First-principles data

## potassium tetratitanate (K2Ti4O9) (C2/m, monoclinic), at 4 GPa
PBEsol results
volume per atom: 12.5 Å³ per atom

## Cs2LiCrH6 (P-3m1, trigonal), no spin
r²SCAN results
volume per atom: 16.8 Å³ per atom

## CoPtNi2Si4 (I4mm), -1.2% biaxial strain in the (001) plane
PBEsol results
volume per atom: 11.8 Å³ per atom

## Y2PdMn3Ga4 (P-4m2, tetragonal)
r²SCAN results
volume per atom: 18.6 Å³ per atom